Calculated properties

When molybdenum thermal ALD on the Mo(321) surface by alternating Mo(C$_6$H$_6$)$_2$ and O$_2$ pulses (doses: 10 Pa for 2 s then 100 Pa for 10 s, with 5 s purges) is calculated with a mean-field microkinetic model on RPBE//rev-vdW-DF2 (worse than guessing on published processes) (remark: this model missed its lab check; the growth of metal is probably false, as such processes give oxides; every site acts as a step edge in the model; the precursor already loosens a ligand as it lands; the model has no sink for the precursor's carbon, so any that stays limits growth; saturation is unsure, as dense layers rebuild the surface; no growth of Mo, with solid Mo4O11 favoured; that may be false, as this functional puts deposition too far uphill; the lack of growth may be false, as a ligand can't leave in the model), the net GPC (Mo, 200 °C) is 0.00 atoms/nm².
When a Si vacancy defect near the (001) Si/Si$_3$N$_4$ interface (3.8 Å into the Si from interface 1, at a site bonded to 4 Si) is calculated with HSE (remark: one site in one model; a metastable level; includes a wider rearrangement of the stack; this method missed its lab check; includes rebonding), the E − E$_v$ of Si for the vertical +2 → +1 transition is 0.75 eV, the reorganization energy in the final charge state, q = +2 → +1 is 0.58 eV, the E − E$_v$ of Si for the vertical +1 → +2 transition is -0.05 eV, the reorganization energy in the final charge state, q = +1 → +2 is 0.22 eV and the offset ΔQ of the potential energy minima in the configuration coordinate diagram, +2/+1 is 7.6 amu^½ Å.
When the Sn-vacancy pair ($\mathrm{Sn_{Ge}}$–$\mathrm{v_{Si}}$) in zinc-blende Si$_{0.5}$Ge$_{0.5}$ (an ordered alloy, charge 0, spin 1, about C3v symmetry, nucleus: Si with 3 Ge at 2.39 to 2.44 Å and 1 Sn at 2.70 Å, 4.31 Å from the atom with the most spin, mean of 3 alike) is calculated with DD-PBE0 on HSE06 geometries (remark: the ground state is unsure; probably depends on the cell's size), the spin density integrated over the atom's Voronoi cell is 0.062 electrons.
We ran rev-vdW-DF2 on the band of the rock of CH3 bonded to N (mixed with the antisymmetric N-C stretch of CH3 bonded to N; the 2nd highest in wavenumber of 3 such; 12 modes per cell) at the reacting site after the step Hf(NMe2)4 → Hf(NMe2)3* + NMe2* on Ru(0001) with 0.25 ML of O in hcp hollows, (2×2) (1.0 nm² cell) (remark: not checked against measurements; the product may have lower forms) and found that its out-of-plane IR intensity per cell is 5.3 km/mol.
We ran r2SCAN+rVV10 on rev-vdW-DF2 geometries on an ordered monolayer of the phosphonic acid C8H19O3P (R-PO(OH)2 → RPO3* + H2, R = octyl) on bare NiAl(110) (3.46 molecules per nm², 2 per cell) (remark: not checked against measurements) and found that its work function of the unfunctionalized surface is 4.88 eV.
We ran r²SCAN on an O atom (of a hydroxyl; neighbours Zn at 2.00 Å (which has 4 O), Zn at 2.06 Å (4 O), Ga at 2.12 Å (3 O); H at 0.996 Å; 1.0 Å from the defect) at interstitial H (charge -1; as a hydroxyl; nearest metals Zn at 2.5 Å, Ga at 2.5 Å, Zn at 2.6 Å, Ga at 2.7 Å and Zn at 2.8 Å) in a-Ga-Zn-O (cation ratio Ga:Zn = 1:2) (remark: not checked against measurements; a learned potential made the glass; it may ionize in a larger cell; metals trap two of the electrons, and in HSE06 such forms are almost never as stable as charge +1; without the cell's charged background, about 0.2 eV higher per unit of positive charge; with the core hole its sign may differ) and found that its O 1s binding energy shift in the initial-state approximation, relative to the O mean in the pristine film is 0.63 eV and its initial-state contribution to the O 1s binding energy shift, referenced to the same atom with no defect present is 1.00 eV.
We ran r2SCAN on HSE06 geometries on the Li-H pair ($\mathrm{Li_{Ga}}$–$\mathrm{H_{i}}$) in wurtzite GaN (charge 0, spin 1/2, about Cs symmetry, nucleus: Ga with 4 N at 1.92 to 1.94 Å, 1.94 Å from the atom with the most spin, mean of 2 alike) (remark: the isotropic part lacks core polarization; in a test radical the isotropic part was over 25% off the all-electron value) and found that its ⁶⁹Ga isotropic hyperfine coupling is -99.1 MHz and its Ga-69 dipolar hyperfine constant A$_{dip}$ (A∥ = A$_{iso}$ + 2A_dip) is 1.85 MHz.
We ran r2SCAN+rVV10 + harmonic transition-state theory on rescaled r2SCAN geometries and vibrations on migration of the C interstitial in Zr (P6$_3$/mmc, hexagonal) (in the fastest direction, within the (001) plane) (remark: the same calculation in r2SCAN missed its lab check on diffusivities) and found that its log₁₀[D(100 °C)/(m² s⁻¹)] is -36.3, its log₁₀[D(400 °C)/(m² s⁻¹)] is -22.7, its log₁₀[D(800 °C)/(m² s⁻¹)] is -16.4, its activation energy for diffusion from the Arrhenius slope at 400 °C is 2.25 eV and its log₁₀[D₀/(m² s⁻¹)] at 400 °C is -5.9.
We ran RPBE//rev-vdW-DF2 on SiH$_3$ on the Si-terminated (111) facet of TiSi$_2$ (C54 structure) after preadsorption of 1.7 C$_6$H$_6$ per nm² (1.82 nm² cell) (remark: the same calculation in rev-vdW-DF2 missed its lab check on clean surfaces) and found that its formation energy w.r.t. SiH$_4$(g) + H$_2$(g) is 0.05 eV.
When a C atom (bonded to H and 2 C; one of 3 alike) of intact adsorbed pyridine on amorphous SiO2 with 4.1 F per nm² (coverage 0.69 per nm²) is calculated with r2SCAN ΔSCF on r2SCAN+rVV10 geometries (remark: not checked against measurements; one small patch, and a learned potential made the glass; the surface is metastable, as it has a lower form), the C 1s core-electron binding-energy shift relative to C bonded to H and 2 C in pyridine vapor, mean over 3 such atoms is 0.83 eV, the initial-state part of the C 1s shift (relative to C bonded to H and 2 C in gaseous pyridine, a mean over 3 such atoms) is 1.52 eV and the final-state (screening) part of the C 1s shift (relative to C bonded to H and 2 C in gaseous pyridine, a mean over 3 such atoms) is -0.69 eV.
When an MFM capacitor at V = 0 (film: Pca21 ZrO$_2$ (001), both electrodes: Mo (110)) (8 cation planes thick, bcc Mo strained to fit the film, abrupt single-domain model, polarization counted from cubic fluorite, with 1/2 H added for each outermost cation at its top interface, polarized toward the top interface) is calculated with LDA on r2SCAN+rVV10 geometries (remark: the same calculation in HSE06 missed its lab check), the electron SBH at the interface on the tail side of the polarization vector is 1.14 eV, the electron SBH at the interface on the head side of the polarization vector is 1.07 eV, the hole Schottky barrier height with polarization pointing away from the interface is 2.67 eV and the φ$_{Bp}$ at the interface where P points from the film into the electrode is 2.75 eV.
When an F atom (bonded to Si of the surface; F-surface Si 1.58 Å) of reacted SF6 (split into F2S (on N) and 4 × F (on Si)) on clean β-Si$_3$N$_4$(0001) surface (coverage 0.67 per nm²) is calculated with r2SCAN on r2SCAN+rVV10 geometries (remark: the surface is metastable, as it has a lower form; other products may be lower), the F Bader charge (ground state) is -0.84 e, the QTAIM charge of F in the presence of the core hole, including the hole's charge is -0.01 e and the increase in the adsorbate's Bader electron population with the core hole (an overestimate of the charge transfer) is 0.18.
When an In atom (bonded to 6 O; 2.82 Å from the defect) at interstitial H (charge +1; as a hydroxyl; nearest metals Zn at 2.2 Å, In at 2.5 Å, Zn at 2.5 Å, In at 2.5 Å and In at 2.6 Å) in amorphous mixed oxide of indium, gallium and zinc in the atomic proportions 5:1:6 is calculated with LAK on r2SCAN geometries (remark: such values missed their lab check, which had only other elements; a learned potential made the glass), the ¹¹⁵In quadrupole coupling C_Q (eQV_zz/h) is -118 MHz.
We ran transition-state theory on RPBE with r2SCAN+rVV10's prefactor on a Hf monomer on Au(111) (remark: the same calculation in r2SCAN+rVV10 missed its lab check on barriers; the adatom is metastable, as it's lower once it enters or rearranges the surface; only a scale, as the barrier is under 3 kT) and found that its per-path rate constant for hopping in the lowest-barrier direction at 25 °C is 3.7e+11 s⁻¹, its per-path rate constant for hopping in the lowest-barrier direction at 100 °C is 5.5e+11 s⁻¹, its per-path rate constant for hopping in the lowest-barrier direction at 250 °C is 8.7e+11 s⁻¹ and its per-path rate constant for hopping in the lowest-barrier direction at 400 °C is 1.1e+12 s⁻¹.
When an O atom (bonded to 1 In, 1 Ga and 1 Zn at 1.85 to 2.09 Å) in amorphous In-Ga-Zn oxide (In:Ga:Zn = 2:3:1) (defect-free, quenched sample 3) is calculated with LAK on r2SCAN geometries (remark: such values missed their lab check; a learned potential made the glass), the ¹⁷O quadrupole coupling constant (C_Q) is 4.45 MHz.
When gaseous Pt(CO)2(thf) (name: dicarbonyl(tetrahydrofuran)platinum) is calculated with G0W0@ωB97X-D3(BJ)//ωB97X-D3(BJ) (remark: not checked against measurements), the BE of occupied level 7 (levels counted from the highest, degeneracies grouped) is 12.6 eV, the BE of occupied level 8 (levels counted from the highest, degeneracies grouped) is 13.0 eV, the BE of occupied level 9 (levels counted from the highest, degeneracies grouped) is 13.2 eV, the BE of occupied level 10 (levels counted from the highest, degeneracies grouped) is 14.6 eV, the BE of occupied level 11 (levels counted from the highest, degeneracies grouped) is 14.9 eV and the BE of occupied level 12 (levels counted from the highest, degeneracies grouped) is 15.1 eV.